| formula | case | method | remark | core-level C 1s binding-energy shift (relative to C bonded to 3 H and C in gaseous ZnEt2) [eV] |
|---|---|---|---|---|
| silanol-terminated SiO₂ (α-cristobalite, (101) face) with 4.9 single ≡Si–OH sites per nm² | C atom (in C2H5Zn; bonded to 3 H and C) of the adsorbed product of the step O-SiMe3* + ZnEt2 → O-ZnEt* + SiMe3Et (earlier: SiMe3(NMe2) binds at O-H and loses NMe2 as HNMe2), θ = 0.61 nm⁻² | PBEsol ΔSCF on r2SCAN+rVV10 geometries | not checked against measurements; the product may have lower forms | -0.26 |